InGaO₃ (space group #155) by DFT-PBE (remark: doubtful) => directional harmonic mean hole mass ⟨1/m_h*⟩⁻¹ 2.574 m_e
Ge₂OF₅ (space group #12) by LAK (remark: doubtful) => directional harmonic mean hole mass ⟨1/m_h*⟩⁻¹ 2.181 m_e
Ba₂TiPbO₆ (space group #38) by DFT-PBEsol => directional harmonic mean hole mass ⟨1/m_h*⟩⁻¹ 1.221 m_e
ordered HfS₁.₅Se₀.₅ (space group #156) by PBE+D3(BJ) => directional harmonic mean hole mass ⟨1/m_h*⟩⁻¹ 0.305 m_e